We ran r2SCAN on cubic Ba2O6ReYb [Fm-3m, No. 225] (remark: doubtful) and found that its DOS near EF (about ±0.4 eV) is 0.890 states/eV per atom.
We ran PBEsol on a (0 1 0)-oriented surface of orthorhombic CsO3V [Pbcm, No. 57] (18.2 Å thin film) and found that its conduction band minimum below the vacuum level is 3.12 eV.
When Ti2WAl9 [Fmmm] is calculated with EAM (force field) (remark: doubtful: it relaxed to a cell whose proportions differ from the given one's by over 8%), the mean atomic volume is 16.8 A^3/atom.
We ran r2SCAN on rhombohedral F6MnNi [R-3, No. 148] and found that its largest on-site spin moment is 2.651 μB.
We ran r2SCAN+D3(BJ) on monoclinic As2Ge3P [C2/m, No. 12] and found that its mean atomic volume is 22.6 A^3/atom.
We ran r2SCAN on a (11-20)-oriented surface of rhombohedral Al3Co4Ni [R3m, No. 160] (3.9 Å thin film) and found that its net magnetic moment μ is 1.00 μB/atom.
When the (110) surface of NiCu3 [P4/mmm] (3.5 Å film) is calculated with r2SCAN+rVV10, the degree of spin polarisation around EF is -59.73 % and the largest on-site spin moment is 0.721 μB.
We ran r2SCAN on a (1 0 0)-oriented surface of orthorhombic ordered GaAs0.5Sb0.5 [Pmn2_1, No. 31] (4.2 Å thin film) and found that its surface energy per unit area is 0.48 J/m^2.
We ran HISS on cubic Hf4NiPd7Sn4 [P-43m, No. 215] and found that its DOS near EF (about ±0.4 eV) is 0.263 states/eV per atom.
When a (1 0 0)-oriented surface of tetragonal KLaNaNbO5 [P4/nmm, No. 129] (11.5 Å thin film) is calculated with MS0, the conduction band minimum below the vacuum level is 0.91 eV.
We ran r2SCAN+D4 on a Cd dopant on a Na site (Cd_Na) in tetragonal MgNaSb [P4/nmm, No. 129] (6.25% Cd substitution) (remark: doubtful: the moment doesn't fit the electron count, so bands are partly filled on this k-mesh) and found that its total spin magnetic moment of the cell is 0.750 μB and its largest on-site spin moment is 0.193 μB.
We ran SevenNet-0 (machine-learned potential) on a Se dopant on an As site (Se_As) in cubic AsIrTe [P2_13, No. 198] (sublattice concentration 1/8) and found that its substitution energy E_sub is 0.40 eV.